Calculated properties

Crystal & Symmetry & Theory & Bulk modulus B [GPa] \\
\hline
Ta$_3$W$_6$Mo & P2$_1$/m, No. 11 & r²SCAN & 280 \\